Computed values

| Compound | System | Method | Remark | Result |
|---|---|---|---|---|
| exchange reaction NbF5(g) + BH3(g) → NbHF4(g) + BH2F(g) | - | CCSD(T)//ωB97X-D3(BJ) | not checked against measurements | 298 K reaction enthalpy 12.1 kJ mol⁻¹ |
| surface reaction NH_ads + O_ads → OH_ads + N_ads on Ru(0001) | - | harmonic transition-state theory on RPBE//rev-vdW-DF2 | - | log10 of the forward rate constant in s⁻¹ at 200 °C, per site at unit coverages -3.2; log10 of the forward rate constant in s⁻¹ at 300 °C, per site at unit coverages -0.3; log10 of the forward rate constant in s⁻¹ at 400 °C, per site at unit coverages 1.7; log10 of the reverse rate coefficient in s⁻¹ per surface site at 300 °C, for unit coverages of the reacting species 3.5 |
| gas-phase reaction Ge(OEt)4 + H2S → Ge(OEt)3(SH) + EtOH | - | PBE0-D3(BJ) | not checked against measurements; the barrier from the reactants' complex may be much higher | enthalpy of activation, ΔH‡, at T = 298 K for a single step, with separated reactants as the zero of enthalpy 58.2 kJ mol⁻¹; entropy of activation at 298 K and 1 bar (elementary step, from separated reactants) -162 J/(mol K) |
| alpha-Al2O3 | fluorine substitutional on oxygen complexed with a carbon substitutional on aluminum, ground-state configuration in each charge state | r2SCAN | not checked against measurements | (0/+) charge transition level above the VBM 3.95 eV; pressure derivative of the (+1/0) level position above the valence-band maximum 6 meV/GPa; d[E_C − ε(+1/0)]/dP 44 meV/GPa |